DFT results

Al(acetylacetonato)(CH3)2 on a (111)-oriented Mo substrate, acac: acetylacetonate | detailed balance with unit sticking on r2SCAN+rVV10//rev-vdW-DF2 (remark: the same calculation in rev-vdW-DF2 missed its lab check on binding energies) | base-10 logarithm of the desorption rate constant in s⁻¹ at 200 °C: -18.3 | base-10 logarithm of the desorption rate constant in s⁻¹ at 300 °C: -11.6 | base-10 logarithm of the desorption rate constant in s⁻¹ at 400 °C: -6.9